Q: What does DFT-PBEsol give for the SnTiSr2O6(100) surface (I4/m, #87) (thickness t = 5.7 Å) (remark: doubtful: it includes the strain energy of another functional's geometry)?
A: The surface energy is 0.9 J/m^2.

Task: estimate the DFT-PBE result for Re2NbTa2Sc (Cm, #8).
Answer: mean interatomic distance between niobium and its 6 nearest neighbouring atoms 2.695 angstrom and mean interatomic distance between tantalum and its 6 nearest neighbouring atoms 2.899 angstrom

Task: estimate the DFT-PBE result for AlGaInAs3 (Imm2, #44).
Answer: a-axis lattice constant 4.160 angstrom, unit cell dimension b 4.166 angstrom and lattice parameter c 17.68 angstrom

Task: estimate the DFT-PBEsol result for the (11-20) surface of TaWN2 (P3m1) (7.6 Å film).
Answer: average nearest-neighbor distance 1.979 angstrom, film thickness (nucleus to nucleus) 6.622 angstrom and separation of the closest pair of atoms 1.911 angstrom

Task: estimate the PET-OMAD-S+D3(BJ) (machine-learned potential) result for the (11-20) surface of InGaAlN3 (P3m1) (4.9 Å film).
Answer: surface energy 2.1 J/m^2

Q: What does DFT-PBEsol give for indium trifluoride (R-3m, #166)?
A: The elastic constant C44 is 74.02 GPa, the Poisson's ratio from the Hill-averaged bulk and shear moduli is 0.331, the polycrystalline longitudinal elastic wave velocity vl is 5.923 km s⁻¹, the isotropic aggregate VS is 2.980 km s⁻¹ and the θD from the mean sound velocity is 381.0 K.

Q: What does DFT-PBEsol give for neutral antisite Ag on the Mg sublattice (Ag_Mg) (site 2 of 2) in In3Ag3Mg2 (P-6m2, #187) (24-atom supercell) (remark: doubtful)?
A: The electronic DOS in a window of about ±0.4 eV centered on the Fermi energy is 0.318 states/eV per atom.

Q: What does DFT-PBEsol give for Ag2CsCl2Br (P21/m, #11)?
A: The θD from the mean sound velocity is 106.8 K.

Task: estimate the DFT-PBEsol result for the HgMnSSe(11-20) surface (P3m1, #156) (thickness t = 6.2 Å).
Answer: largest local spin magnetic moment μ_spin 3.982 μ_B

Q: What does optB88-vdW give for a neutral I vacancy (V_I) in CdI2-type iron diiodide (I-rich case, periodic cell with 24 atoms) (remark: doubtful: it includes the strain energy of another functional's geometry)?
A: The energy of formation is 1.8 eV.

Q: What does DFT-PBEsol give for the Sn2CuAu(100) surface (Pnnm, #58) (thickness t = 10.5 Å)?
A: The vacuum work function is 4.5 eV.

Task: estimate the PET-OMat-S (machine-learned potential) result for neutral interstitial C (C_i) in C5Si (P3m1, #156) (biaxially strained by +0.75% in the (0001) plane ({111} in cubic notation), cell of 54 atoms, silicon-rich conditions).
Answer: energy of formation 4.5 eV

Task: estimate the SevenNet-0 (machine-learned potential) result for Mg2Zn2SiGeO8 (Imm2).
Answer: isotropic aggregate VS 4.121 km s⁻¹ and θD from the mean sound velocity 631.3 K

Task: estimate the DFT-PBEsol result for Ag substituting for Fe (Ag_Fe) in NiPdCoFe (Pmmm, #47) (x_Ag = 25%).
Answer: electronic DOS in a window of about ±0.4 eV centered on the Fermi energy 0.967 states/eV per atom, spin polarisation in the vicinity of the Fermi level -61.48 %, total spin magnetic moment of the cell 19.21 μ_B and largest local spin magnetic moment μ_spin 2.884 μ_B

Q: What does DFT-PBEsol give for a thin (001)-oriented layer of NiTaB2 (≈8 Å thick, Ni → Fe substitution at the outermost Ni sites)?
A: The vacuum work function is 4.8 eV.

Task: estimate the MACE-MPA-0 (machine-learned potential) result for Al2GaIn2As5 (Cm, #8).
Answer: V/N 26 Å³ per atom